Computed values

Task: estimate the r2SCAN on HSE06 geometries result for the complex formed by nitrogen substituting for oxygen and nitrogen substituting for oxygen (N_O–N_O) in m-HfO2 (charge -1, spin 1/2, on the O site with 4 Hf at a mean 2.20 Å and the O site with 4 Hf at a mean 2.20 Å, about Ci symmetry, nucleus: Hf with 6 O at 2.06 to 2.27 Å and 1 N at 2.23 Å, 2.23 Å from the atom with the most spin, mean of 2 alike) (remark: this charge is never the stable one; the isotropic part lacks core polarization).
Answer: Hf-177 isotropic HFCC 17.5 MHz and axial hyperfine constant b of hafnium-177 with A∥ = a + 2b 3.26 MHz